## Sc2ZrTe4 [C2/m]
r2SCAN+rVV10 results
formation energy: -1.31 eV per atom

## scheelite-type NaTcO4 [I41/a]
r2SCAN results
formation energy: -1.79 eV per atom

## Ca4ZrN4 [P-1]
HSE06 results
formation energy: -1.14 eV per atom

## Fe5Al6 [Immm]
r2SCAN+rVV10 results
formation energy: -0.19 eV per atom

## Cu2CdGeTe2S2 [C2]
HSEsol results
formation energy: -0.39 eV per atom

## K2Ni3F8 [C2/m]
r2SCAN+U results
formation energy: -2.53 eV per atom

## Sc2PtSn [Fm-3m]
r2SCAN results
formation energy: -0.88 eV per atom

## TbBS3 [Pna2_1]
r2SCAN results
formation energy: -1.44 eV per atom

## Tb2NiSi2 [C2/m]
r2SCAN results
formation energy: -0.85 eV per atom

## Ba3ThTe7 [Imm2]
r2SCAN+rVV10 results
formation energy: -1.56 eV per atom

## Y5BeS4 [I4/m]
r2SCAN results
formation energy: -1.85 eV per atom

## Ho3Cu4Sn4 [C2/m]
r2SCAN results
formation energy: -0.55 eV per atom

## Ge2S [Cmcm]
optB86b-vdW results
formation energy: -0.11 eV per atom

## HgCd2S3 [Cc]
r2SCAN results
formation energy: -0.60 eV per atom

## distrontium cerate (Sr2CeO4) [Pbam]
r2SCAN+rVV10 results
formation energy: -3.39 eV per atom

## zinc-blende MgSe [F-43m]
r2SCAN results
formation energy: -1.47 eV per atom
measured: MgSe (phase not stated): formation enthalpy = -272.9 kJ/mol